Computed values

The Mg–Nb complex (Mg_Zr–Nb_Zr) in monoclinic zirconium dioxide (P21/c) (charge -2, spin 1/2, about C1 symmetry, nucleus: Zr with 7 O at 2.06 to 2.28 Å, 3.44 Å from the atom with the most spin) was studied in DD-PBE0 on HSE06 geometries (remark: hardly checked against measurements for such a metal; the isotropic part is numerically unsure by about 3 MHz; the isotropic part lacks core polarization), where its ⁹¹Zr isotropic hyperfine coupling constant equals -11.3 MHz.